DFT results

At the scalar-relativistic r2SCAN level, a free pair of neutral bromine and lutetium atoms (best candidate found for the electronic ground state) shows a highest occupied orbital energy (0.8 Å apart) of -2.99 eV, a highest occupied orbital energy (0.9 Å apart) of -3.67 eV, a highest occupied orbital energy (1 Å apart) of -3.97 eV, a highest occupied orbital energy (1.1 Å apart) of -3.62 eV, a highest occupied orbital energy (1.2 Å apart) of -3.71 eV and a highest occupied orbital energy (1.3 Å apart) of -3.75 eV.

At the RPBE//rev-vdW-DF2 level, the reaction SiHI* → SiI* + H* on Si-terminated Mo3Si(110) (remark: the top lies below the separated reactants or products) shows an activation barrier from the adsorbed reactant of 0.03 eV.